When the reaction Si-O + HCl → Si-Cl + H-O of one molecule with one Si-O bond in normal-density SiO₂ continuous random network generated by bond switching (lowest among the bonds of this kind examined) is calculated with PBE0-D3(BJ) on r²SCAN+rVV10 geometries (remark: the same calculation in r2SCAN+rVV10 missed its lab check on reaction energies; the glass is a bond-switching model), the reaction energy (from the free gas and the empty glass, negative if favourable) is -0.20 eV.

When a Cl atom (in Cl2Si; bonded to Si; one of 2 alike) of reacted SiCl4 (split into Cl2Si (on N) and 2 × Cl (on Si)) on bare β-Si3N4(10-10) (coverage 0.76 per nm²) is calculated with r²SCAN ΔSCF on r²SCAN+rVV10 geometries (remark: not checked against measurements; other products may be lower), the core-level Cl 2p3/2 binding-energy shift (relative to Cl bonded to Si in gaseous SiCl4) is -1.01 eV, the initial-state part of the Cl 2p3/2 shift (relative to Cl bonded to Si in gaseous SiCl4) is 0.22 eV and the final-state (screening) part of the Cl 2p3/2 shift (relative to Cl bonded to Si in gaseous SiCl4) is -1.23 eV.

When gaseous Sn(OH)(dmap) (name: (1-dimethylamino-2-propoxo)(hydroxo)tin) is calculated with binary-encounter-Bethe (BEB) theory on G0W0 levels//ωB97X-D3(BJ) (remark: not checked against measurements), the total electron-impact ionization cross section at 10 eV is 0.406 Å², the total electron-impact ionization cross section at 12 eV is 1.46 Å², the total electron-impact ionization cross section at 15 eV is 3.90 Å², the total electron-impact ionization cross section at 20 eV is 9.22 Å², the total electron-impact ionization cross section at 30 eV is 17.0 Å² and the total electron-impact ionization cross section at 50 eV is 23.4 Å².

When CH4 adsorbed on fluorinated MgO(111), with 13.1 bridging F per nm² (coverage 1.09 per nm², intact) is calculated with ωB97M-V//r²SCAN+rVV10 (remark: not checked against measurements), the adsorption energy (negative if bound) is -0.11 eV.

We ran DFT-r2SCAN on a free-standing wire, 0.63 nm across and running along [100], of Ru₂Al₃ (I4/mmm) (7 atoms/cell, cell formula Al₄Ru₃) (remark: not checked against measurements; magnetic here, unlike the bulk, perhaps spuriously) and found that its excess energy over the bulk crystal (0 K, surplus atoms referred to Ru metal) is 1.415 eV/atom and its excess energy per nominal surface area (0 K, surplus atoms referred to Ru metal) is 2.62 J/m².

We ran rev-vdW-DF2 on Ir(acac)3 adsorbed on Ir(211) precovered with 5.5 CO per nm² (1.82 nm² cell, acac: acetylacetonate) and found that its shortest bond from adsorbate C to surface Ir is 2.16 Å, its shortest bond from adsorbate O to surface Ir is 2.08 Å, its longest C-C bond length within the adsorbate is 1.50 Å, its longest Ir-O bond length within the adsorbate is 2.05 Å and its longest C-O bond length within the adsorbate is 1.41 Å.

When the C-vacancy pair (C_{S}–v_{S}) in 2H-molybdenum(IV) sulfide (P6₃/mmc) (2H polytype, lattice parameters from experiment, C3v defect in the 0 charge state) is calculated with DFT-PBEsol, the mean distance from C to 3 Mo neighbours (for the defect's C) is 1.963 Å.

When the bond-breaking step CH₃C(CH)CH₂* → CH₃CCH₂* + CH* on η2-CuAl(001) (b < c < a) terminated in Al/Cu is calculated with optB88-vdW//rev-vdW-DF2 (remark: not checked against measurements), the reaction energy (each species adsorbed separately) is 0.85 eV.

We ran DFT-r2SCAN on Ar at a vacancy trap site in aluminum (Fm-3m) (Ar coordinated by 12 Al) (remark: rough, from a coarse k-mesh) and found that its relaxation volume is 16.8 Å³.

When a Ga atom (with a share of the trapped electrons; neighbours O at 1.84, 1.95 and 2.07 Å; nearest metal Ga at 2.64 Å; 1.54 Å from the defect) at an O vacancy (charge 0; the missing O was bonded to 3 Ga; nearest metals Ga at 1.4 Å, Ga at 1.5 Å, Ga at 2.8 Å, Ga at 3.4 Å and Ga at 3.6 Å) in amorphous ternary oxide containing gallium and zinc in a mole ratio of 2 to 1 is calculated with DFT-r2SCAN (remark: such values missed their lab check; a learned potential made the glass; includes a lasting rearrangement of the glass; the sign means little, as η is near 1), the quadrupole coupling C_Q of ⁷¹Ga is 23.6 MHz and the field-gradient asymmetry η is 0.95.

We ran DFT-r2SCAN on O at an interstitial site (Oᵢ) in ordered Mg₀.₂₅Zn₀.₇₅Se (P-43m) (chemically ordered alloy) and found that its distance from the O atom to its nearest neighbour, Se (charge +1) is 1.79 Å and its distance from the O atom to its nearest neighbour, Se (charge 0) is 1.84 Å.

We ran r²SCAN on r²SCAN+rVV10 geometries on free-standing GaN(110) film, zinc blende (F-43m), 10 cation layers (Miller indices referred to a 4.5 × 4.5 × 4.5 Å cell, 2×2 surface cell, 3 H₂O adsorbed per 57 Å² cell on each surface) (remark: not checked against measurements; sensitive to the arrangement of H) and found that its magnitude of the difference between its faces' vacuum levels is 0.00 eV.